Within HSE06 hybrid DFT, an O vacancy defect paired with Ba substituting for Hf in monoclinic HfO2 (space group P21/c) (charge -1, spin 1/2, on the O site with 3 Hf at a mean 2.08 Å, about C1 symmetry, nucleus: Ba with 8 O at 2.38 to 3.37 Å, part of the defect, 3.54 Å from the atom with the most spin) (remark: the isotropic part lacks core polarization) is found to have an isotropic ¹³⁷Ba hyperfine coupling a of 451 MHz and an anisotropic ¹³⁷Ba hyperfine parameter b (A∥ = a + 2b) of 46.5 MHz.